Computed values

| compound | space group | method | bulk resistivity times mean free path along the axis where the product is largest [×10⁻¹⁶ Ω m²] |
|---|---|---|---|
| MgIn3Sn3 | R-3 | DFT-r2SCAN | 13.2 |